Computed values

VPO5 (C2/m)
functional: DFT (PBEsol)
mean distance from V to its nearest neighbour: 1.567 Å